Calculated properties

optB88-vdW//r2SCAN+rVV10 gives the reaction Ru(dmbd)(CO)3 → Ru(dmbd)(CO)2* + CO* (Ru(dmbd)(CO)3 = tricarbonyl(2,3-dimethylbutadiene)ruthenium) on Ru(0001), with a full layer of H in fcc hollows (1.01 nm² cell) (remark: not checked against measurements) a ΔEr for forming the adsorbed products from the non-interacting reactants of -0.33 eV.